Computed values

Calculations on an O atom (of a hydroxyl; neighbours Ga at 2.09 Å (which has 5 O), Ga at 2.10 Å (5 O), Zn at 2.15 Å (4 O); H at 0.968 Å; 0.97 Å from the defect) at interstitial H (charge +1; as a hydroxyl; nearest metals Ga at 2.4 Å, Ga at 2.5 Å, Ga at 2.5 Å, Ga at 2.6 Å and Zn at 2.8 Å) in amorphous InGaZnO4 of low density (5.24 g/cm³) with HSE06 ΔSCF on r2SCAN geometries (remark: a learned potential made the glass; without the cell's charged background, about 0.2 eV higher per unit of positive charge) yield an O 1s binding energy relative to the average for oxygen in the defect-free film of 1.73 eV.